DFT results

| formula | symmetry | case | method | surface energy σ [J/m²] |
|---|---|---|---|---|
| TiAg3 (111) surface | Pm-3m, No. 221 | slab thickness = 7.1 Å | PBEsol | 1.11 |